{"compound": "cubic yttrium sesquioxide", "space_group": "Ia-3", "system": "Sn_Y defect, charge -2, spin 1/2, on the Y site with 6 O at a mean 2.28 Å, about C3 symmetry, nucleus: Y with 6 O at 2.21 to 2.36 Å, 3.56 Å from the atom with the most spin, mean of 3 alike", "method": "r2SCAN on HSE06 geometries", "remark": "this charge is never the stable one; the isotropic part lacks core polarization", "A_iso(⁸⁹Y) [MHz]": -3.29, "⁸⁹Y uniaxial hyperfine constant (A∥ − a_iso)/2 [MHz]": -1.67}
{"compound": "a-SiO2 with F at an areal density of 4.1 × 10¹⁴ cm⁻²", "system": "etch step (*O)SiF3 + ClF3(g) → *OClF2 + SiF4(g) (ClF3 breaking the last Si-O back bond; once the site has reacted with 1 HF), reaction site: Si, initial bonds to F: 1.56, 1.57 and 1.57 Å, to O: 1.61 Å, bond broken: 1.61 Å, cell area: 1.45 nm²", "method": "r2SCAN+rVV10", "remark": "one edge is a state of the slab's back; one patch of a glass that a learned potential made; one site of one small amorphous model; the surface is metastable, as it has a lower form", "highest occupied energy level of the slab relative to vacuum after the reaction step and removal of any gaseous product [eV]": -8.52}
{"compound": "polar Pca2_1 ZrO2(001) slab between the (110) faces of two tungsten electrodes shorted together", "system": "8 cation planes thick, bcc W strained to fit the film, abrupt single-domain model, polarization counted from cubic fluorite, with 1/2 O removed and 1/2 F added for each outermost cation at its top interface, polarized away from the top interface", "method": "TASK on r2SCAN+rVV10 geometries", "remark": "not checked against measurements", "ΔΦBn (top interface, vs. stoichiometric interface) [eV]": -0.19}
{"compound": "amorphous indium gallium oxide with an atomic In:Ga ratio of 1:1", "system": "O atom (bonded to 1 In and 2 Ga; 2.86 Å from the defect) at interstitial H (charge -1; as a hydroxyl; nearest metals In at 2.4 Å, Ga at 2.6 Å, In at 2.8 Å, Ga at 3.1 Å and Ga at 3.3 Å)", "method": "HSE06 on r2SCAN geometries", "remark": "such values missed their lab check; a learned potential made the glass; metals trap two of the electrons, and in HSE06 such forms are almost never as stable as charge +1", "oxygen-17 quadrupolar coupling C_Q [MHz]": 3.99}